Simulation summary

Compound	Symmetry	System	Theory	Result	measured
LaIr4Sn2GeSb9	P1	temperature: 300	Boltzmann equation in PET-MAD, on a structure that the potential relaxed and DFT didn't	κ_C/(κ_P + κ_C) at 300 K (phonon BTE, ML potential) 7.35 %; 4-phonon scattering normalised by total scattering for heat-transporting modes at 300 K (phonon Boltzmann equation, MLFF) 8.4 %; Λ at κ_cum/κ_L = 0.5 (MLP-based phonon BTE, 300 K) 29.1 nm; lattice contribution to the a-axis thermal conductivity at 300 K (MLFF + BTE) 1.89 W/mK; lattice thermal conductivity along the b axis at 300 K from the Boltzmann transport equation with a machine-learning potential 2.02 W/mK; c-axis phonon thermal conductivity κ_ph at T = 300 K (Boltzmann transport equation, MLFF) 1.91 W/mK	-
YThB5	P21/c	-	PBEsol, quasi-harmonic to first order	average linear thermal expansion coefficient at 300 K (PBEsol) 5.6 ppm/°C; average linear thermal expansion coefficient from 300 to 1000 K calculated with PBEsol 7.3 ppm/°C; Grüneisen γ (PBEsol, 300 K) 1.08; PBEsol thermal pressure coefficient at 300 K 2.33 MPa/K	-
Mg3TiO4	Pm-3m	-	DFT (r2SCAN)	ratio of the second-largest to the largest principal plasma energy 0.06; solar absorptivity of a planar surface 68 %; visible light transmission (VLT) at 10 nm film thickness 89 %; −ε_1/ε_2 at 633 nm 0.08; reflectance at 633 nm 31 %; mean imaginary relative permittivity ε″ due to interband transitions in the 800–2500 nm range 0.0	-
InS	P31m	-	DFT (r2SCAN)	incompressibility 47 GPa	-
In2Se3	Cmc2_1	-	hybrid DFT (HSE06)	calculated energy gap 0.92 eV	In2Se3 (phase not stated): band gap = 1.3 eV (indirect, bulk)
NbSb3O7	P-1	-	hybrid DFT (HSE06)	calculated energy gap 3.14 eV	-
Ag2BeGeTe4	I-4	-	r2SCAN+rVV10	shear modulus 19 GPa; E-modulus 51 GPa	-
MgHf3S6	C2/m	-	r2SCAN+rVV10	incompressibility 65 GPa	-